{"compound": "gas-phase dissociative ionization e⁻ + AsH2(iPr) → AsH2⁺ + iPr + 2 e⁻", "method": "ωB97M-V//ωB97X-D3(BJ)", "remark": "not checked against measurements", "0 K thermochemical threshold energy [eV]": 11.73}
{"compound": "the gas-phase dissociative electron attachment e⁻ + RhS2 → RhS⁻ + S", "method": "ωB97M-V//ωB97X-D3(BJ)", "remark": "not checked against measurements; a ground state's spin is unsure; a species has a lower, rearranged form", "0 K thermochemical threshold energy [eV]": 1.25}
{"compound": "CF2C(O)OH⁺ + F + 2e⁻ channel in electron ionization of gaseous CF3COOH", "system": "parent molecule: trifluoroacetic acid", "method": "CCSD(T)//ωB97X-D3(BJ)", "0 K thermochemical threshold energy [eV]": 13.97}
{"compound": "gas-phase dissociative electron attachment e⁻ + Si(OMe)3(OPh) → Si(OMe)3⁻ + OPh", "method": "PBE0-D3(BJ)//ωB97X-D3(BJ)", "remark": "not checked against measurements", "0 K thermochemical threshold energy [eV]": 3.04}
{"compound": "appearance of O⁺ from gaseous AsO(OH)2 under electron impact (co-products: As(OH)2 + 2 e⁻)", "method": "B2GP-PLYP-D3(BJ)//ωB97X-D3(BJ)", "remark": "not checked against measurements", "0 K thermochemical threshold energy [eV]": 17.12}
{"compound": "gas-phase dipolar dissociation e⁻ + As(CF3)3 → As(CF3)2⁻ + CF3⁺ + e⁻", "method": "r²SCAN-D4//ωB97X-D3(BJ)", "remark": "not checked against measurements", "0 K thermochemical threshold energy [eV]": 9.11}
{"compound": "the gas-phase dissociative electron attachment e⁻ + BMe(NMe2)2 → BMe(NMe2) + NMe2⁻", "method": "ωB97M-V//ωB97X-D3(BJ)", "remark": "not checked against measurements", "0 K thermochemical threshold energy [eV]": 4.24}
{"compound": "the gas-phase ion-pair formation e⁻ + ZnMe(CH2SiMe3) → ZnMe⁻ + CH2SiMe3⁺ (rearranged) + e⁻", "method": "ωB97M-V//ωB97X-D3(BJ)", "remark": "not checked against measurements", "0 K thermochemical threshold energy [eV]": 8.74}
{"compound": "the gas-phase dissociative electron attachment e⁻ + GeCl2I → GeCl2⁻ + I", "method": "B2GP-PLYP-D3(BJ)//ωB97X-D3(BJ)", "remark": "not checked against measurements", "0 K thermochemical threshold energy [eV]": -0.59}
{"compound": "gas-phase dissociative ionization e⁻ + Ge(CH2tBu)Cl3 → Ge(CH2tBu)Cl2⁺ + Cl + 2 e⁻", "method": "PBE0-D3(BJ)//ωB97X-D3(BJ)", "remark": "not checked against measurements", "0 K thermochemical threshold energy [eV]": 11.16}
{"compound": "dissociative electron capture by gaseous TaF2(OH) to form the TaF2⁻ anion and neutral OH", "method": "B2GP-PLYP-D3(BJ)//ωB97X-D3(BJ)", "remark": "not checked against measurements; a ground state's spin is unsure", "0 K thermochemical threshold energy [eV]": 4.25}
{"compound": "appearance of Br⁺ from gaseous RuCl2Br2 under electron impact (co-products: RuCl2Br + 2 e⁻)", "method": "PBE0-D3(BJ)//ωB97X-D3(BJ)", "remark": "not checked against measurements", "0 K thermochemical threshold energy [eV]": 13.72}
{"compound": "gas-phase ion-pair formation e⁻ + InH2Ph → InHPh⁺ + H⁻ + e⁻", "method": "PBE0-D3(BJ)//ωB97X-D3(BJ)", "remark": "not checked against measurements", "0 K thermochemical threshold energy [eV]": 8.45}
{"compound": "gas-phase dissociative ionization e⁻ + Ni(CO)3(SMe2) → Ni(CO)3⁺ + Me2S + 2 e⁻", "method": "ωB97M-V//ωB97X-D3(BJ)", "remark": "not checked against measurements; far from the other functionals; the double hybrid and the other functionals disagree", "0 K thermochemical threshold energy [eV]": 8.30}
{"compound": "the gas-phase dissociative electron attachment e⁻ + SiH(NH2) → Si(NH2) + H⁻", "method": "ωB97M-V//ωB97X-D3(BJ)", "remark": "not checked against measurements", "0 K thermochemical threshold energy [eV]": 2.48}
{"compound": "the gas-phase dissociative ionization e⁻ + SiF2I → SiFI + F⁺ + 2 e⁻", "method": "B2GP-PLYP-D3(BJ)//ωB97X-D3(BJ)", "remark": "not checked against measurements", "0 K thermochemical threshold energy [eV]": 22.05}
{"compound": "gas-phase dissociative electron attachment e⁻ + Ga(tBu) → Ga + tBu⁻", "method": "CCSD(T)//ωB97X-D3(BJ)", "remark": "not checked against measurements", "0 K thermochemical threshold energy [eV]": 2.24}
{"compound": "gas-phase dissociative electron attachment e⁻ + GaMe(OEt) → Ga(OEt) + CH3⁻", "method": "B2GP-PLYP-D3(BJ)//ωB97X-D3(BJ)", "remark": "not checked against measurements", "0 K thermochemical threshold energy [eV]": 0.91}
{"compound": "dissociative electron capture by gaseous LuOCl to give LuCl + O⁻", "method": "ωB97M-V//ωB97X-D3(BJ)", "remark": "not checked against measurements", "0 K thermochemical threshold energy [eV]": 3.94}
{"compound": "B⁻ formation via the gas-phase ion-pair process B(NH3) + e → B⁻ + NH3⁺ + e", "method": "PBE0-D3(BJ)//ωB97X-D3(BJ)", "remark": "not checked against measurements; the neutral has a lower form", "0 K thermochemical threshold energy [eV]": 10.29}
{"compound": "gas-phase dissociative ionization e⁻ + Hf(NEt2) → Hf⁺ + NEt2 + 2 e⁻", "method": "CCSD(T)//ωB97X-D3(BJ)", "remark": "not checked against measurements; an atom's spin-orbit lowering may be too small", "0 K thermochemical threshold energy [eV]": 10.42}
{"compound": "dissociative electron capture by gaseous NiBr(NH2) to give Ni(NH2) + Br⁻", "method": "r²SCAN-D4//ωB97X-D3(BJ)", "remark": "not checked against measurements", "0 K thermochemical threshold energy [eV]": 0.57}
{"compound": "appearance of O⁺ from gaseous CO(OH)2 under electron impact (co-products: C(OH)2 + 2 e⁻)", "system": "parent molecule: carbonic acid", "method": "CCSD(T)//ωB97X-D3(BJ)", "0 K thermochemical threshold energy [eV]": 20.15}
{"compound": "dissociative electron capture by gaseous C5F10O to form the CF3CFC(O)CF3⁻ anion and neutral CF3", "system": "parent molecule: perfluoro(3-methyl-2-butanone)", "method": "r²SCAN-D4//ωB97X-D3(BJ)", "remark": "not checked against measurements", "0 K thermochemical threshold energy [eV]": -0.14}